Fe5Cr(PO4)6 (space group R3, no. 146) | r²SCAN+U shifted to the HSE06 gap | refractive index extrapolated to infinite wavelength: 1.86 | ion-clamped dielectric constant: 3.45 | n(589 nm): 1.95 | long-wavelength Δn: 0.056 | optical birefringence at 589 nm: 0.093 | lowest photon energy with direct absorption coefficient α_dir ≥ 1 μm⁻¹: 2.51 eV
Ti4CSb2P (space group P-3m1) | r2SCAN meta-GGA | phosphorus electric field gradient (Vzz): 0.30 ×10²¹ V/m² | quadrupole asymmetry parameter for phosphorus: 0.00
CaMn3Ge2 (calcium manganese germanide) (space group P63/mmc, no. 194) | r2SCAN meta-GGA | Drude plasma energy ħΩ_p: 3.31 eV | RMS Fermi velocity: 3.95 ×10⁵ m/s | ρλ: 21.2 ×10⁻¹⁶ Ω m² | plasma frequency along the direction where it is lowest: 3.24 eV | ωp,max: 3.46 eV | product of resistivity and electron mean free path along the most favourable axis: 19.5 ×10⁻¹⁶ Ω m²
BaSn2S3 (barium tin sulfide) (space group Pm, no. 6) | r²SCAN+rVV10 | VB1–VB2 splitting: 0.37 eV
Ag2ZnAl intermetallic (space group Imm2, no. 44) | r2SCAN meta-GGA | Zn–Al nearest-neighbor distance: 2.70 Å | Ag–Zn nearest-neighbor distance: 2.72 Å | Ag–Al nearest-neighbor distance: 2.73 Å
LaY2Mg3Rh2Pt (space group Amm2) | r2SCAN meta-GGA | shear modulus: 30.3 GPa | elastic modulus: 80.8 GPa | Poisson ratio: 0.34 | density ρ: 6.80 g/cm^3 | B: 81.8 GPa | elastic anisotropy (universal index): 0.44
YZrRuIr (space group P4mm) | r2SCAN meta-GGA | worst-axis resistivity scaling figure of merit ρ0 × λ: 26.1 ×10⁻¹⁶ Ω m²
La2Ni3RuSb4 (lanthanum nickel ruthenium antimonide) (space group P-4m2, no. 115) | r2SCAN meta-GGA | electron occupation of the 5d subshell per lanthanum atom: 2.3 | normalized first moment of the occupied La 5d projected density of states about EF: -2.69 eV | electron occupation of the 4f subshell per lanthanum atom: 0.2 | normalized first moment of the occupied La 4f projected density of states about EF: -1.72 eV | electron occupation of the 3d subshell per nickel atom: 8.9 | normalized first moment of the occupied Ni 3d projected density of states about EF: -2.08 eV